DFT results

RPA@r2SCAN predicts that Ni2 Si5 Zr1 (I4/mmm, No. 139) has an enthalpy of formation of -0.12 eV atom⁻¹.
HSE06 hybrid DFT gives Fe3 Hf4 Ir1 (P4/mmm, No. 123) a calculated energy band gap of 0.00 eV.
HSE06+D3(BJ) predicts that SnPt2Se6 (C2/m) has a calculated energy band gap of 0.97 eV.
DFT (PBEsol) gives Cs4KCuO2Te (P4/mmm) (on the lattice of Cs4KCuO2Se) a G_VRH of 7.94 GPa, a modulus of elasticity (Hill average) of 21.53 GPa, a c11 of 43.83 GPa, a c12 of 10.88 GPa and a c13 of 15.86 GPa.
DFT (PBEsol) gives MnPd2PtNi4 (P4/mmm) (remark: doubtful) a MAE (positive for easy axis) of -0.162 meV per atom and a magnetocrystalline anisotropy energy density (positive for an easy axis) of -2.090 MJ/m³.
GW (G₀W₀@HSE06) gives Ag3 F7 Ge1 (R3m, No. 160) (+3% uniaxial strain along [11-20]) a calculated min. direct gap of 3.962 eV.
HSE06 hybrid DFT predicts that CsRbNaYCl6 (F-43m) (-0.8% biaxial strain in the (001) plane) has a calculated energy band gap of 6.55 eV.
M06-SX predicts that As1 F6 Li1 Rb2 (Fm-3m, No. 225) has a calculated min. direct gap of 6.912 eV.
DFT (PBEsol) predicts that Ge1 H6 Sr1 (Fm-3m, No. 225) has a calculated min. direct gap of 1.769 eV.
HSE06 hybrid DFT gives Al1 Cu4 In1 Sc6 (Fmmm, No. 69) a calculated energy band gap of 0.00 eV.
DFT (PBEsol) gives IrPtNi3Al5 (P4mm) (-1.2% biaxial strain in the (001) plane) an average DOS within approximately ±0.2 eV of the Fermi level of 0.341 states/eV per atom, an E_strained − E_unstrained of 1.673 meV per atom and a ⟨σ_∥⟩ (tension positive) of -1.594 GPa.
r2SCAN meta-GGA gives Ca2GeO4 (Ama2) a harmonic mean of the directional hole effective masses of 1.206 m0.
DFT-LDA predicts that Cu2MnGeS4 (I-42m) has a net spin moment of 0.62 μB per atom.
DFT (PBEsol) predicts that K1 Nb1 S3 (Amm2, No. 38) (remark: without LO-TO splitting) has a maximum zone-center phonon frequency (no LO-TO splitting) of 420 cm⁻¹.
r2SCAN meta-GGA predicts that AuAgPdSn (Ama2) (on the lattice of AuCuPdSn) has a reflectance at 589 nm of 57.84 %, an optical constant n at 589 nm of 1.933, an imaginary refractive index (589 nm) of 3.120, an optical constant n at 193 nm of 1.502 and an imaginary refractive index (193 nm) of 1.729.
HSE06 hybrid DFT predicts that ReFe2Si3 (Cmmm) has an average DOS within approximately ±0.2 eV of the Fermi level of 0.303 states/eV per atom, a spin polarization P close to the Fermi level of -4.06 % and a maximum site-projected spin moment of 2.577 μ_B.
PBE0 gives F2 O6 P2 Si1 (P-3, No. 147) (-1.5% biaxial strain in the (0001) plane) a calculated min. direct gap of 9.568 eV.
PET-OMAD-S (machine-learned potential) gives Ga1 Si1 V2 (P6_3/mmc, No. 194) a K_0 of 129 GPa.
rVV10 gives C8H6N2S6 (P21/c) (at 2 GPa) (remark: doubtful: the gap is so narrow that the bands may be inverted) a harmonic mean of the directional hole effective masses of 0.847 m0.
DFT (PBEsol) gives Co1 Ge1 Sm1 (P4/nmm, No. 129) a net spin moment of 2.03 μB per atom.
rev-vdW-DF2 gives MoSn2S2Se4 (P3m1) a reflectance at 589 nm of 36.36 %, an optical constant n at 589 nm of 3.654, an imaginary refractive index (589 nm) of 1.144, an optical constant n at 193 nm of 1.662 and an imaginary refractive index (193 nm) of 2.410.
MACE-MPA-0 (machine-learned potential) predicts that Cd1 Cu2 Ge1 Se2 Te2 (C2, No. 5) has a K_0 of 46 GPa.
r2SCAN meta-GGA predicts that Mo1 O5 W1 (Amm2, No. 38) (at 2 GPa) has a volume of 13.1 Å3/atom.
DFT (PBEsol) predicts that Ca1 In1 Sn4 (Immm, No. 71) has a reflectance at 589 nm of 77.89 %, an optical constant n at 589 nm of 1.959, an imaginary refractive index (589 nm) of 5.166, an optical constant n at 193 nm of 0.416 and an imaginary refractive index (193 nm) of 2.047.